Computed values

ScAgPtZn (space group F-43m, #216)
functional: PBEsol
near-Fermi-level density of states (DOS, window half-width ≈ 0.2 eV): 0.490 states/eV per atom
average Fermi velocity: 6.519 10⁵ m/s
G_Hill: 29.25 GPa
isotropic Young's modulus in the Voigt–Reuss–Hill (VRH) scheme: 81.83 GPa
single-crystal elastic constant C11: 148.5 GPa
single-crystal elastic constant C12: 127.7 GPa

Ta2CuAs4 (space group P-4m2, #115)
functional: TASK
near-Fermi-level density of states (DOS, window half-width ≈ 0.2 eV): 0.320 states/eV per atom

CsIn2ClBr2 (space group I4/mmm, #139)
functional: LDA
one-third of the trace of the high-frequency dielectric tensor: 4.471
n_avg (long-wavelength limit, mean over directions): 2.115

ordered ZnGe0.5Si0.5N2 (space group I-42m, #121)
functional: PBEsol
Debye temperature from elastic wave velocities: 659.6 K